First-principles data

Calculations on a (112) slab of Fe-Sn compound Fe3Sn4 (C2/m) with DFT-r2SCAN yield a work function of 4.32 eV. Calculations on the (001) surface of BaPd2In (Pmmn) with DFT-r2SCAN yield a work function of 2.06 eV. Calculations on the (100) surface of NiRh6Ga5 (Immm) with DFT-r2SCAN yield a work function of 4.81 eV. Calculations on the (010) surface of Ti5Sn (P21/m) with DFT-r2SCAN yield a work function of 4.26 eV. Calculations on a (011) slab of zirconium zinc nitride (Zr3ZnN) (Cmcm) with DFT-r2SCAN yield a work function of 3.55 eV. Calculations on a (116) slab of gadolinium nickel phosphide (GdNi2P2) (I4/mmm) with DFT-r2SCAN yield a work function of 3.74 eV. With DFT-r2SCAN, we obtain for a (-113) slab of Mg-Ni compound Mg6Ni (P-1) (spin-restricted) a work function of 3.87 eV. With DFT-r2SCAN, we obtain for a (01-12) slab of gallium zirconium nitride (Ga2Zr5N3) (R-3m) a work function of 3.35 eV. With DFT-r2SCAN, we obtain for a (101) slab of K-Ag-Zn compound KAg9Zn2 (I41/amd) a work function of 3.49 eV. Calculations on a (331) slab of Heusler MgNi2In (Fm-3m) (spin-restricted) with DFT-PBEsol yield a work function of 4.12 eV. Calculations on the (110) surface of GeTe2 (Ibam) with r2SCAN+rVV10 yield a work function of 5.15 eV. Calculations on a (111) slab of cubic Laves phase SrRh2 with DFT-r2SCAN yield a work function of 2.36 eV.